Simulation summary

[RPBE ΔSCF on r2SCAN+rVV10 geometries] bare (110) face of RuAl, surface Ru atom (bonded to 6 Al and 4 Ru, and to F of the adsorbate; level with the adsorbate-free surface's top heavy atom) beside reacted CF (split into C (on Al and Ru) and F (on Al and Ru)), coverage = 1.00/nm2 (remark: its lab check passed, but had no case like this; other products may be lower): core-level Ru 3d5/2 binding-energy shift (relative to the substrate's own line) = -0.16 eV